{"compound": "Zr2TaC2", "space_group": "R-3m", "method": "r²SCAN", "largest local moment [Bohr magnetons]": 0.12, "saturation magnetisation μ_0M_s [T]": 0.13, "modulus of the electron spin polarization P(EF) [%]": 10}
{"compound": "HfTi2Ge", "space_group": "Cmcm", "method": "r²SCAN", "largest local moment [Bohr magnetons]": 0.63, "saturation magnetisation μ_0M_s [T]": 0.00, "modulus of the electron spin polarization P(EF) [%]": 0.00, "energy gain of the FM state over the most stable alternative spin configuration [meV per magnetic atom]": -18}